Ge at the Σ9 (114)[1-10] symmetric tilt grain boundary in fcc Rh, one solute atom per 1.23 nm² by RPBE (remark: the same calculation in r2SCAN missed its lab check) → segregation energy from a substitutional site in bulk Rh (negative if bound) (most stable site) -0.33 eV
Ta at the coincidence interface of Rh(111) with bcc Ta(110), substituting on the most open Rh site, one solute atom per 0.75 nm², matched at 6:5 surface cells, rotated by 19.5°, Ta strained by -0.4% and -2.4% by r²SCAN (remark: not checked against measurements; an idealized interface, with no sites tried inside the Ta) → segregation energy from a substitutional site in bulk Rh (negative if bound) 1.28 eV
Pd at the coincidence interface of Rh(111) with β-Si3N4(0001), substituting for Rh 1.2 Å from the interface plane, one solute atom per 1.56 nm², matched at 25:3 surface cells, rotated by 30°, Si3N4 strained by 2% and 2% by r²SCAN (remark: not checked against measurements; an idealized interface, with no sites tried inside the Si3N4) → segregation energy from a substitutional site in bulk Rh (negative if bound) -0.17 eV
Si segregant at the O-terminated Rh(111)/SiO<sub>2</sub>(0001) coincidence interface (SiO<sub>2</sub> as α-quartz), most stable interstitial site, one solute atom per 0.81 nm², matched at 13:4 surface cells, rotated by 13.9°, SiO2 strained by -1.5% and -1.5% by r²SCAN (remark: not checked against measurements; an idealized interface, with no sites tried inside the SiO2; may depend strongly on the coverage) → segregation energy from a substitutional site in bulk Rh (negative if bound) -1.53 eV